DFT results

- Tb$_2$LaTl$_3$Te$_6$ (C2/m, monoclinic): r2SCAN+rVV10 shifted to the HSE06 gap (remark: 4f levels left out) computed onset above band gap 1.31 eV, onset of direct absorption at 10 per μm 2.93 eV, direct absorption at 589 nm 0.023 per μm, efficiency of an ideal solar cell 0.5 μm thick by direct absorption 5.5 %